Ni1 Ta2 V1 (P4/mmm)
functional: vdW-DF3-opt1
softest optical mode frequency at q = 0 (negative if unstable): 99.36 1/cm

Mo1 Si2 Ti3 (Fmm2)
functional: PBEsol
softest optical mode frequency at q = 0 (negative if unstable): 163.5 1/cm

Al3 In1 P1 Sb3 (R3m)
functional: HSE06
softest optical mode frequency at q = 0 (negative if unstable): 43.24 1/cm

Hf2VMoGa2 (P-4m2)
functional: HSE06
softest optical mode frequency at q = 0 (negative if unstable): 96.26 1/cm

Ge1 Mg2 Si1 Sr2 (Pmc2_1)
functional: PBEsol
softest optical mode frequency at q = 0 (negative if unstable): 82.75 1/cm

fergusonite YNbO4 (C2/c)
functional: r2SCAN
softest optical mode frequency at q = 0 (negative if unstable): 131.3 1/cm
average κ_L at room temperature: 4.992 W/m-K
orientation-averaged phonon thermal conductivity at room temperature for isotopically pure material: 4.994 W/m-K

Ba1 Ca1 La2 Rh1 (P4/mmm)
functional: optB88-vdW
softest optical mode frequency at q = 0 (negative if unstable): 35.52 1/cm

Al4S4TeSe (Imm2)
functional: PBEsol
softest optical mode frequency at q = 0 (negative if unstable): 54.94 1/cm
orientationally averaged electronic relative permittivity ε_r,∞: 5.399
directionally averaged long-wavelength refractive index: 2.324

Au2 Ba1 Se1 Si1 Te3 (Cm), keeping the BaAg2SiTe3Se lattice
functional: r2SCAN
softest optical mode frequency at q = 0 (negative if unstable): 11.11 1/cm

Bi1 Co1 S1 (Pmn2_1), biaxially strained by +0.75% in the (010) plane
functional: r2SCAN
softest optical mode frequency at q = 0 (negative if unstable): 84.87 1/cm

Ca2 O7 V2 (P-1), +3% uniaxial deformation along [010]
functional: r2SCAN
softest optical mode frequency at q = 0 (negative if unstable): 70.12 1/cm
orientationally averaged electronic relative permittivity ε_r,∞: 3.732
directionally averaged long-wavelength refractive index: 1.932

Al2 Ge1 Ir2 (P-3m1)
functional: HISS
softest optical mode frequency at q = 0 (negative if unstable): 126.9 1/cm

Ag2CdZrS4 (I-42m), -1.5% biaxial strain in the (100) plane, other dimensions held
functional: PET-MAD-S 1.6 (machine-learned potential)
softest optical mode frequency at q = 0 (negative if unstable): 31.58 1/cm

N2 Sc1 Zr1 (P4/mmm), -1% uniaxial deformation along [110]
functional: optPBE-vdW
softest optical mode frequency at q = 0 (negative if unstable): 234.0 1/cm

MgCd2WO6 (R3), on the lattice of MgZn2WO6
functional: r2SCAN
softest optical mode frequency at q = 0 (negative if unstable): 57.77 1/cm

Br6 Ca1 Cs2 Sr1 (Fm-3m)
functional: r2SCAN
softest optical mode frequency at q = 0 (negative if unstable): -27.33 1/cm

F4 Ta1 (I4/mmm), -3% (001) biaxial strain, out-of-plane dimension fixed
functional: LDA
softest optical mode frequency at q = 0 (negative if unstable): 133.2 1/cm

In3Al2AsSb4 (R3m), at 1 GPa
functional: PBEsol
softest optical mode frequency at q = 0 (negative if unstable): 26.14 1/cm

Al2 As3 In2 P1 (P-4m2), +2% (110) biaxial strain, out-of-plane dimension fixed
functional: rev-vdW-DF2
softest optical mode frequency at q = 0 (negative if unstable): 58.19 1/cm

Ca1 Mg2 Pt2 (I4/mmm)
functional: PBEsol
softest optical mode frequency at q = 0 (negative if unstable): 82.09 1/cm
phonon-limited in-plane resistivity ρ_ab at room temperature: 14.32 μΩ-cm
e-ph resistivity at room temperature (I ∥ c): 4.618 μΩ-cm
dimensionless electron–phonon coupling λ_el-ph: 0.229
electronic mean free path at room temperature: 17.20 nm

Ga2 P2 Sr1 (R-3m)
functional: PBEsol+D3(BJ)
softest optical mode frequency at q = 0 (negative if unstable): 84.56 1/cm

Ge3Sn6C (R3m), at 6 GPa
functional: r2SCAN
softest optical mode frequency at q = 0 (negative if unstable): 14.16 1/cm

O9 Pb1 Ti4 (C2), keeping the PbGe4O9 lattice
functional: r2SCAN
softest optical mode frequency at q = 0 (negative if unstable): -31.19 1/cm

MgTe (P3m1)
functional: r2SCAN
softest optical mode frequency at q = 0 (negative if unstable): 15.30 1/cm
orientationally averaged electronic relative permittivity ε_r,∞: 4.956
directionally averaged long-wavelength refractive index: 2.226
optical birefringence (extraordinary minus ordinary): 0.004

ordered Cd0.75Zn0.25O (Pm), sheared by +5.4% between the [001] and [010] axes
functional: r2SCAN
softest optical mode frequency at q = 0 (negative if unstable): 47.03 1/cm

Ag3 K1 Se4 Zr1 (P-43m)
functional: HISS
softest optical mode frequency at q = 0 (negative if unstable): 39.42 1/cm

Ni1 Y1 Zn4 (R3m)
functional: HSE06
softest optical mode frequency at q = 0 (negative if unstable): 71.62 1/cm

BaPdO3 (P6322), on the lattice of CaPdO3
functional: r2SCAN
softest optical mode frequency at q = 0 (negative if unstable): -186.9 1/cm
orientationally averaged electronic relative permittivity ε_r,∞: 5.766
directionally averaged long-wavelength refractive index: 2.401
optical birefringence (extraordinary minus ordinary): 0.671

Ca1 Co1 F6 (R-3m), keeping the BaCoF6 lattice
functional: PBEsol
remark: doubtful
softest optical mode frequency at q = 0 (negative if unstable): -122.5 1/cm

Sn1 Ti2 (P6_3/mmc)
functional: HSE06
softest optical mode frequency at q = 0 (negative if unstable): 84.77 1/cm

S1 Zr2 (P6_3/mmc), +1.5% uniaxial deformation along [0001]
functional: HSE06
softest optical mode frequency at q = 0 (negative if unstable): 86.32 1/cm

ordered PbGe0.75Sn0.25 (P3m1)
functional: HSE06
softest optical mode frequency at q = 0 (negative if unstable): 16.86 1/cm